DFT (PBEsol) predicts that Mo₃Ge₂Si₄ in C222 (remark: without LO-TO splitting) has an ω_max(Γ) of 409 cm-1.